According to PBE, Fe2P-type Pt₂Ge has a volume of 15.8 Å³/atom. According to r2SCAN, a sheet of Y3I2Cl has a formation energy of -1.34 eV/atom.